{"formula": "Zr2Fe2In", "sg": "P4/mbm", "case": "Ti substituting for Zr, 1 in 12", "xc": "r²SCAN", "remark": "doubtful", "electronic density of states near the Fermi level (within about 0.4 eV) [states/eV per atom]": 0.704, "near-E_F spin polarization [%]": -9.44, "net spin magnetization integrated over the cell [μ_B]": 19.9, "largest local magnetic moment (spin contribution) [μ_B]": 2.385}
{"formula": "tetragonal Sr2Au3Zn4Al", "sg": "P-4m2, #115", "case": "neutral Sr vacancy, 30-atom host supercell", "xc": "r2SCAN+SOC", "electronic density of states near the Fermi level (within about 0.4 eV) [states/eV per atom]": 0.393}
{"formula": "SrFe2In3", "sg": "Cmcm", "case": "Cu substituting for Fe, 1 in 8", "xc": "WC", "remark": "not the ground state", "electronic density of states near the Fermi level (within about 0.4 eV) [states/eV per atom]": 0.845, "near-E_F spin polarization [%]": -50.77, "net spin magnetization integrated over the cell [μ_B]": 17.13, "largest local magnetic moment (spin contribution) [μ_B]": 2.608}
{"formula": "orthorhombic V12MnAl3", "sg": "Pmmm, #47", "case": "neutral Al vacancy (site 2 of 2), 32-atom host supercell", "xc": "MS-PBEl", "electronic density of states near the Fermi level (within about 0.4 eV) [states/eV per atom]": 1.169}